Within DFT-HSE06, YCo3Ga2 (space group P6/mmm) is found to have a density of states within about 0.4 eV of the Fermi level of 0.348 states/eV per atom, a spin polarisation near the Fermi level of -13.85 % and a largest spin moment on one atom of 1.987 μB.
Within DFT-PBEsol, Cr incorporated on the Nb sublattice (Cr(Nb)) in Nb2Pd9Sb (space group P4/mmm) (site fraction 1/4) is found to have a density of states within about 0.4 eV of the Fermi level of 0.605 states/eV per atom, a spin polarisation near the Fermi level of 19.64 %, a net spin moment of the cell of 3.878 μB and a largest spin moment on one atom of 3.397 μB.
Within DFT-r2SCAN, Cd incorporated on the Ag sublattice (Cd(Ag)) in La2AgBi (space group P4/mmm) (site fraction 1/8) is found to have a density of states within about 0.4 eV of the Fermi level of 0.840 states/eV per atom.
Within OFR2, neutral S on the Ru site (S(Ru)) in RuCu3S4 (space group I-42m) (supercell size: 32 atoms) is found to have a density of states within about 0.4 eV of the Fermi level of 0.478 states/eV per atom.
Rh3Pd (space group P4/mmm) was studied in DFT (LDA), where its density of states within about 0.4 eV of the Fermi level equals 1.495 states/eV per atom.
Within HSE12s, neutral O at an interstitial site (O(i)) in VAu (space group P4/nmm) (supercell size: 32 atoms) is found to have a density of states within about 0.4 eV of the Fermi level of 0.551 states/eV per atom.
Within SOGGA, Zr incorporated on the Y sublattice (Zr(Y)) in LaYPd6 (space group P4/mmm) (site fraction 1/4) is found to have a density of states within about 0.4 eV of the Fermi level of 0.400 states/eV per atom.
Ca incorporated on the Y sublattice (Ca(Y)) in YSi2 (space group P6/mmm) (site fraction 1/8) was studied in DFT-PBEsol, where its density of states within about 0.4 eV of the Fermi level equals 0.512 states/eV per atom.
Within DFT-HSE06, a neutral vacancy on the Ni sublattice (V(Ni)) in La2Ni2Ga (space group Cmmm) (supercell size: 30 atoms) is found to have a density of states within about 0.4 eV of the Fermi level of 0.594 states/eV per atom.
Within DFT (LDA), a neutral Ba vacancy in Ba2As (space group Fm-3m) (24-atom cell) is found to have a density of states within about 0.4 eV of the Fermi level of 0.742 states/eV per atom.
A neutral vacancy on the Nb sublattice (V(Nb)) (site 3 of 3) in ordered Ta0.375Nb0.625 (space group P4/mmm) (supercell size: 32 atoms) was studied in r²SCAN+SOC, where its density of states within about 0.4 eV of the Fermi level equals 1.306 states/eV per atom.
In substituting for Al (8-fold site) in RuRh2Al3 (space group P4/mmm) (1 in 12) was studied in DFT-HSE06, where its density of states within about 0.4 eV of the Fermi level equals 0.190 states/eV per atom.